crystal  system  functional  remark  0 K thermochemical limit for the reaction [eV]
the gas-phase dissociative electron attachment e⁻ + GeCl2I2 → GeClI2 + Cl⁻  -  PBE0-D3(BJ)//ωB97X-D3(BJ)  not checked against measurements  -0.01
formation of the ClO⁺/H⁻ ion pair in electron collisions with free HOCl molecules  -  PBE0-D3(BJ)//ωB97X-D3(BJ)  not checked against measurements  14.01
gas-phase dissociative electron attachment e⁻ + BCl(OEt) → B(OEt)⁻ (as loosely held pieces) + Cl  -  PBE0-D3(BJ)//ωB97X-D3(BJ)  not checked against measurements  2.58
appearance of H⁺ from gaseous HOCl under electron impact (co-products: ClO + 2 e⁻)  -  r²SCAN-D4//ωB97X-D3(BJ)  not checked against measurements  17.37
gas-phase ion-pair formation e⁻ + Pt(CO)2(NCMe) → Pt(CO)(NCMe)⁻ + CO⁺ + e⁻  NCMe: acetonitrile  PBE0-D3(BJ)//ωB97X-D3(BJ)  not checked against measurements  14.20
gas-phase dissociative ionization e⁻ + Si(NHtBu)2 → Si(NHtBu) + NHtBu⁺ (rearranged) + 2 e⁻  -  B2GP-PLYP-D3(BJ)//ωB97X-D3(BJ)  not checked against measurements  8.87
formation of the SiClI⁺/Cl⁻ ion pair in electron collisions with free SiCl2I molecules  -  B2GP-PLYP-D3(BJ)//ωB97X-D3(BJ)  not checked against measurements  8.38
gas-phase EI fragmentation CH2ClCH2Cl + e⁻ → [CH2Cl]⁺ + CH2Cl + 2e⁻  parent molecule: 1,2-dichloroethane  CCSD(T)//ωB97X-D3(BJ)  -  12.40
gas-phase dissociative ionization e⁻ + AlH2(NHtBu) → AlH2⁺ + NHtBu + 2 e⁻  -  ωB97M-V//ωB97X-D3(BJ)  not checked against measurements  11.40
MgH⁻ formation by electron attachment to gas-phase MgHCl with loss of a neutral chlorine atom  -  CCSD(T)//ωB97X-D3(BJ)  not checked against measurements  4.02
gas-phase dissociative electron attachment e⁻ + ZnMe(OSiH3) → ZnMe + SiH3O⁻  -  CCSD(T)//ωB97X-D3(BJ)  not checked against measurements  1.64
gas-phase dissociative electron attachment e⁻ + Rh(C5Me5)(C2H4) → Rh(C2H4)⁻ + C5Me5  -  PBE0-D3(BJ)//ωB97X-D3(BJ)  not checked against measurements  2.67